DFT results

[r2SCAN] Si_Ru in a Ru(0001)/amorphous Al2O3/Ru(0001) structure, interface 1, first electrode layer from the oxide, 1 oxygen and 9 ruthenium neighbours, N = 10.5×10¹³ cm⁻² (remark: one site in one model): nearest-neighbor distance of the Si atom, to O = 1.670 angstrom, Bader partial charge of Si = 1.06 e